Computed values

r2SCAN+rVV10 gives a Mo atom (in ClMoO2; bonded to 2 O and Cl, and to Si of the surface) of the adsorbed product of the step Si-H* + MoO2Cl2 → Si-MoO2Cl* + HCl on H-terminated Si(100)-(2×1) (one H per dimer atom) (at a coverage of 0.85/nm²) (remark: the product may have lower forms) a smallest bonded Mo–O distance of 1.68 Å, a longest Mo–O bond of 1.69 Å, a d_Mo-Cl of 2.26 Å, a r(Mo_ads–Si_surf) of 2.55 Å and a perpendicular height above the outermost heavy atom of the adsorbate-free substrate of 2.1 Å.
optB88-vdW//rev-vdW-DF2 gives the reaction Ni(CH2CHCH2)Cp(g) + Si2H6(g) → NiSi2(s) + 4 C2H2(g) + 4 H2(g) (remark: this method missed its lab check, putting depositions too far uphill) an electronic reaction energy ΔE_r of 6.67 eV, a reaction free energy at 200 °C with each gas at 1 bar of 2.18 eV, a reaction free energy at 300 °C with each gas at 1 bar of 1.38 eV and a reaction free energy at 400 °C with each gas at 1 bar of 0.56 eV.
transition-state theory with Eckart tunneling on CCSD(T)//ωB97X-D3(BJ) gives the homogeneous gas-phase protolytic reaction between NbCl5 and H2O2 producing Nb(OOH)Cl4 and HCl (remark: the same calculation in ωB97M-V missed its lab check on rates; its basis overbinds saddles with such heavy atoms, so the barrier is probably too low) a decadic logarithm of the reaction rate constant in cm³ per molecule per second at 100 °C in the high-pressure limit of -17.0, a decadic logarithm of the reaction rate constant in cm³ per molecule per second at 200 °C in the high-pressure limit of -16.3, a decadic logarithm of the reaction rate constant in cm³ per molecule per second at 300 °C in the high-pressure limit of -15.8 and a decadic logarithm of the reaction rate constant in cm³ per molecule per second at 400 °C in the high-pressure limit of -15.5.
RPBE predicts that missing O atom near the interface of amorphous SiO2 with amorphous InGaZnO4, atomistic model 2 (1.8 Å into the amorphous SiO2 from interface 1, total charge 0, reaction: Si-Si + HF → Si-F + H-Si) (remark: one path at one site in one model; may include a change elsewhere in the stack; not checked against measurements) has an energy at the top of the minimum-energy path relative to the unreacted neutral site and isolated HF of 1.37 eV and an energy of the final state with respect to the neutral site plus free HF of -1.64 eV.
r2SCAN-D4//ωB97X-D3(BJ) gives the gas-phase dissociative ionization e⁻ + ZnMe(OtBu) → ZnMe + OtBu⁺ (rearranged) + 2 e⁻ (remark: not checked against measurements) a thermochemical reaction threshold ΔE(0 K) of 9.61 eV.
rev-vdW-DF2 predicts that one Mg atom filling a single Si vacancy in the top atomic layer of the Si-terminated (011) facet of PtSi (lattice parameters b < a < c) has a Δz of Mg from the topmost clean-surface atoms (positive outward) of 0.23 Å, an off-site displacement of Mg of 0.23 Å, a Mg–Pt NN distance of 2.65 Å, a Mg–Si NN distance of 2.85 Å, a Bader charge on Mg of 1.41 e and a maximum host-atom displacement Δr_max of 0.10 Å.
r²SCAN predicts that GaAs (F-43m) (under a constant hydrostatic pressure of 8 GPa, in tension along [100], other stresses relaxed, stress and strain counted from the hydrostatic state) (remark: on a k-mesh that may miss the band edges) has a calculated band-gap energy at 0% tensile elongation of 1.57 eV, a calculated band-gap energy at 1% tensile elongation of 1.51 eV, a calculated band-gap energy at 2.5% tensile elongation of 1.42 eV, a calculated band-gap energy at 5% tensile elongation of 1.27 eV, a calculated band-gap energy at 7.5% tensile elongation of 1.10 eV and a calculated band-gap energy at 10% tensile elongation of 0.86 eV.
ωB97X-D3(BJ) predicts that gaseous Hf(OC6H5)Cp2Cl has a μ_tot of 3.82 D.
PBE0-D3(BJ)/SMD//B3LYP-D4 with no outer waters gives the solution-phase equilibrium C2H8N2 + [Ni(C2H8N2)(H2O)4]²⁺ ⇌ [Ni(C2H8N2)2(H2O)2]²⁺ + 2 H2O (solvent: water) (ligand, in any protonation state: ethylenediamine) (remark: the same calculation in ωB97M-V/SMD missed its lab check; the method's mean absolute error on like measurements is 8.8 log units) a log₁₀ K_bind (25 °C) of 12.6.
r2SCAN + T-matrix and Boltzmann transport predicts that B on Ga's site in ZnInGaO4 (R3m) (ordered model, neutral, 1e20 defects/cm³) (remark: this method missed its lab check; the real, disordered material conducts heat much less well) has an average defect scattering rate of 0.5 THz phonons from mass contrast alone of 0.0040 ns⁻¹, an average defect scattering rate of 1 THz phonons from mass contrast alone of 0.059 ns⁻¹, an average defect scattering rate of 1.5 THz phonons from mass contrast alone of 0.29 ns⁻¹, an average defect scattering rate of 2 THz phonons from mass contrast alone of 0.81 ns⁻¹, an average defect scattering rate of 3 THz phonons from mass contrast alone of 1.4 ns⁻¹ and an average defect scattering rate of 4 THz phonons from mass contrast alone of 4.0 ns⁻¹.
HSE06-D3(BJ)//r2SCAN+rVV10 gives the etch reaction NiF2(s) + 2 HCl(g) → NiCl2(g) + 2 HF(g) of NiF2 (bulk) (P42/mnm) (remark: only r2SCAN+rVV10 has a lab check's verdict) an overall reaction energy per atom removed of 2.04 eV.
ωB97X-D3(BJ) gives the reactant complex of the gas-phase oxidative addition Co(CO)2(NO) + CH3CH2I → Co(C2H5)I(CO)2(NO) (singlet) (remark: spin-contaminated) a length of the C–I bond that is cleaved in the reaction of 2.13 Å, a Mayer bond order of the reaction's scissile C–I bond of 1.01, a d(Co–C) for the bond formed by the reaction of 3.53 Å, a MBO of the Co–C bond that forms in the reaction of 0.00, a d(Co–I) for the bond formed by the reaction of 2.62 Å and a MBO of the Co–I bond that forms in the reaction of 0.47.